Relaxed structures from a DFT study of HI adsorbed on Ru(0001) precovered with 5.9 Cl per nm²

They can include metastable forms and reference structures, such as a clean host or a free molecule. Learned potentials proposed many of the starting structures, and made any amorphous part.

A slab (Cl6HIRu64), relaxed in rev-vdW-DF2 with the first 32 atoms held:
72
Lattice="10.8425 0 0 -5.4212 9.3898 0 0 0 22.5" pbc="T T F"
Ru 0 1.565 6
Ru 2.711 1.565 6
Ru 5.421 1.565 6
Ru 8.132 1.565 6
Ru -1.355 3.912 6
Ru 1.355 3.912 6
Ru 4.066 3.912 6
Ru 6.777 3.912 6
Ru -2.711 6.26 6
Ru 0 6.26 6
Ru 2.711 6.26 6
Ru 5.421 6.26 6
Ru -4.066 8.607 6
Ru -1.355 8.607 6
Ru 1.355 8.607 6
Ru 4.066 8.607 6
Ru 1.355 0.783 8.138
Ru 4.066 0.783 8.138
Ru 6.777 0.783 8.138
Ru 9.487 0.783 8.138
Ru 0 3.13 8.138
Ru 2.711 3.13 8.138
Ru 5.421 3.13 8.138
Ru 8.132 3.13 8.138
Ru -1.355 5.477 8.138
Ru 1.355 5.477 8.138
Ru 4.066 5.477 8.138
Ru 6.777 5.477 8.138
Ru -2.711 7.825 8.138
Ru 0 7.825 8.138
Ru 2.711 7.825 8.138
Ru 5.421 7.825 8.138
Ru 0.015 1.557 10.267
Ru 2.707 1.567 10.278
Ru 5.426 1.575 10.268
Ru 8.142 1.561 10.272
Ru -1.356 3.913 10.274
Ru 1.37 3.914 10.284
Ru 4.067 3.901 10.284
Ru 6.779 3.911 10.266
Ru -2.706 6.26 10.285
Ru 0.006 6.254 10.269
Ru 2.704 6.25 10.27
Ru 5.435 6.258 10.266
Ru -4.058 8.608 10.27
Ru -1.353 8.598 10.271
Ru 1.363 8.609 10.267
Ru 4.065 8.605 10.264
Ru 1.364 0.737 12.337
Ru 4.098 0.79 12.301
Ru 6.766 0.772 12.314
Ru 9.497 0.796 12.316
Ru -0.003 3.097 12.304
Ru 8.132 3.122 12.335
Ru 5.453 3.16 12.334
Ru -1.325 5.498 12.33
Ru 1.315 5.486 12.342
Ru 4.055 5.497 12.305
Ru 6.784 5.456 12.326
Ru -2.736 7.837 12.338
Ru 0.01 7.839 12.318
Ru 2.727 7.815 12.318
Ru 5.402 7.815 12.31
Ru 2.714 3.131 12.367
Cl 5.488 0.106 14.284
Cl -1.226 2.209 14.296
Cl 3.99 7.033 14.278
Cl 6.472 4.143 14.354
Cl -0.025 5.703 14.388
Cl -3.506 8.925 14.426
I 2.752 3.155 15.081
H 2.576 1.512 15.324

A slab (Cl6HIRu64), relaxed in rev-vdW-DF2 with the first 32 atoms held:
72
Lattice="10.8425 0 0 -5.4212 9.3898 0 0 0 22.5" pbc="T T F"
Ru 0 1.565 6
Ru 2.711 1.565 6
Ru 5.421 1.565 6
Ru 8.132 1.565 6
Ru -1.355 3.912 6
Ru 1.355 3.912 6
Ru 4.066 3.912 6
Ru 6.777 3.912 6
Ru -2.711 6.26 6
Ru 0 6.26 6
Ru 2.711 6.26 6
Ru 5.421 6.26 6
Ru -4.066 8.607 6
Ru -1.355 8.607 6
Ru 1.355 8.607 6
Ru 4.066 8.607 6
Ru 1.355 0.783 8.138
Ru 4.066 0.783 8.138
Ru 6.777 0.783 8.138
Ru 9.487 0.783 8.138
Ru 0 3.13 8.138
Ru 2.711 3.13 8.138
Ru 5.421 3.13 8.138
Ru 8.132 3.13 8.138
Ru -1.355 5.477 8.138
Ru 1.355 5.477 8.138
Ru 4.066 5.477 8.138
Ru 6.777 5.477 8.138
Ru -2.711 7.825 8.138
Ru 0 7.825 8.138
Ru 2.711 7.825 8.138
Ru 5.421 7.825 8.138
Ru 0.003 1.559 10.272
Ru 2.714 1.562 10.291
Ru 5.418 1.57 10.269
Ru 8.14 1.561 10.282
Ru -1.358 3.905 10.265
Ru 1.371 3.905 10.271
Ru 4.071 3.906 10.287
Ru 6.781 3.904 10.269
Ru 5.421 6.243 10.271
Ru -2.704 6.259 10.258
Ru 0.002 6.261 10.261
Ru 2.716 6.258 10.268
Ru -4.051 8.616 10.273
Ru -1.35 8.606 10.269
Ru 1.365 8.602 10.269
Ru 4.059 8.612 10.28
Ru 1.326 0.792 12.34
Ru 4.079 0.753 12.328
Ru 6.77 0.752 12.309
Ru 9.515 0.796 12.344
Ru 5.466 3.149 12.34
Ru 8.104 3.131 12.335
Ru -0.004 3.151 12.309
Ru -1.34 5.47 12.306
Ru 1.333 5.472 12.308
Ru 4.041 5.497 12.336
Ru 6.8 5.497 12.312
Ru -2.717 7.806 12.318
Ru 0 7.837 12.314
Ru 2.722 7.79 12.336
Ru 5.439 7.815 12.288
Ru 2.718 3.115 12.363
Cl -0.086 4.753 14.27
Cl -3.836 6.956 14.301
Cl -0.032 9.267 14.279
Cl -0.019 0.732 14.416
Cl 6.818 3.111 14.401
Cl 3.464 6.732 14.386
I 3.053 2.994 15.057
H 1.672 2.166 15.467

A slab (Cl6HIRu64), relaxed in rev-vdW-DF2 with the first 32 atoms held:
72
Lattice="10.8425 0 0 -5.4212 9.3898 0 0 0 22.5" pbc="T T F"
Ru 0 1.565 6
Ru 2.711 1.565 6
Ru 5.421 1.565 6
Ru 8.132 1.565 6
Ru -1.355 3.912 6
Ru 1.355 3.912 6
Ru 4.066 3.912 6
Ru 6.777 3.912 6
Ru -2.711 6.26 6
Ru 0 6.26 6
Ru 2.711 6.26 6
Ru 5.421 6.26 6
Ru -4.066 8.607 6
Ru -1.355 8.607 6
Ru 1.355 8.607 6
Ru 4.066 8.607 6
Ru 1.355 0.783 8.138
Ru 4.066 0.783 8.138
Ru 6.777 0.783 8.138
Ru 9.487 0.783 8.138
Ru 0 3.13 8.138
Ru 2.711 3.13 8.138
Ru 5.421 3.13 8.138
Ru 8.132 3.13 8.138
Ru -1.355 5.477 8.138
Ru 1.355 5.477 8.138
Ru 4.066 5.477 8.138
Ru 6.777 5.477 8.138
Ru -2.711 7.825 8.138
Ru 0 7.825 8.138
Ru 2.711 7.825 8.138
Ru 5.421 7.825 8.138
Ru 0.008 1.56 10.271
Ru 2.712 1.567 10.264
Ru 5.43 1.554 10.266
Ru 8.134 1.564 10.266
Ru -1.362 3.904 10.269
Ru 1.358 3.905 10.266
Ru 4.071 3.923 10.27
Ru 6.788 3.917 10.284
Ru 5.428 6.247 10.284
Ru -2.714 6.262 10.279
Ru 0.009 6.263 10.271
Ru 2.719 6.258 10.269
Ru -4.052 8.599 10.267
Ru -1.352 8.601 10.27
Ru 1.358 8.603 10.285
Ru 4.064 8.607 10.273
Ru 1.348 0.768 12.315
Ru 4.064 0.804 12.31
Ru 6.8 0.787 12.326
Ru 9.497 0.785 12.331
Ru 0.003 3.144 12.315
Ru 2.727 3.121 12.318
Ru 5.399 3.13 12.305
Ru 8.122 3.086 12.335
Ru -1.346 5.446 12.301
Ru 1.348 5.461 12.318
Ru 4.038 5.508 12.342
Ru -2.667 7.84 12.337
Ru -0.023 7.841 12.338
Ru 2.708 7.789 12.33
Ru 5.447 7.843 12.303
Ru 6.777 5.475 12.368
Cl 4.03 2.418 14.278
Cl -0.06 4.585 14.284
Cl -5.26 9.362 14.291
Cl 7.734 1.739 14.363
Cl 3.178 6.559 14.387
Cl -1.349 7.969 14.425
I 6.77 5.44 15.082
H -2.735 6.408 15.327

A slab (Cl6HIRu64), relaxed in rev-vdW-DF2 with the first 32 atoms held:
72
Lattice="10.8425 0 0 -5.4212 9.3898 0 0 0 22.5" pbc="T T F"
Ru 0 1.565 6
Ru 2.711 1.565 6
Ru 5.421 1.565 6
Ru 8.132 1.565 6
Ru -1.355 3.912 6
Ru 1.355 3.912 6
Ru 4.066 3.912 6
Ru 6.777 3.912 6
Ru -2.711 6.26 6
Ru 0 6.26 6
Ru 2.711 6.26 6
Ru 5.421 6.26 6
Ru -4.066 8.607 6
Ru -1.355 8.607 6
Ru 1.355 8.607 6
Ru 4.066 8.607 6
Ru 1.355 0.783 8.138
Ru 4.066 0.783 8.138
Ru 6.777 0.783 8.138
Ru 9.487 0.783 8.138
Ru 0 3.13 8.138
Ru 2.711 3.13 8.138
Ru 5.421 3.13 8.138
Ru 8.132 3.13 8.138
Ru -1.355 5.477 8.138
Ru 1.355 5.477 8.138
Ru 4.066 5.477 8.138
Ru 6.777 5.477 8.138
Ru -2.711 7.825 8.138
Ru 0 7.825 8.138
Ru 2.711 7.825 8.138
Ru 5.421 7.825 8.138
Ru 0.003 1.563 10.266
Ru 2.712 1.562 10.26
Ru 5.429 1.567 10.269
Ru 8.133 1.55 10.268
Ru -1.351 3.916 10.275
Ru 1.356 3.907 10.261
Ru 4.078 3.907 10.262
Ru 6.778 3.913 10.281
Ru -2.706 6.243 10.281
Ru 0.004 6.258 10.266
Ru 2.715 6.269 10.273
Ru 5.43 6.258 10.271
Ru -4.078 8.608 10.274
Ru -1.338 8.608 10.27
Ru 1.363 8.606 10.29
Ru 4.073 8.605 10.29
Ru 1.377 0.782 12.321
Ru 4.04 0.787 12.311
Ru 6.739 0.804 12.34
Ru 9.508 0.809 12.325
Ru -0.006 3.116 12.317
Ru 2.71 3.144 12.303
Ru 5.433 3.105 12.334
Ru 8.157 3.132 12.313
Ru -1.325 5.5 12.338
Ru 1.372 5.457 12.311
Ru 4.058 5.453 12.309
Ru 6.76 5.496 12.341
Ru -2.711 7.84 12.286
Ru -0.002 7.792 12.331
Ru 5.427 7.788 12.346
Ru 2.709 7.836 12.364
Cl 2.67 0.244 14.302
Cl -1.232 2.357 14.28
Cl 2.688 4.585 14.269
Cl 6.1 2.03 14.395
Cl 6.15 6.632 14.394
Cl -0.775 6.697 14.409
I 2.783 8.151 15.064
H 1.276 7.573 15.454
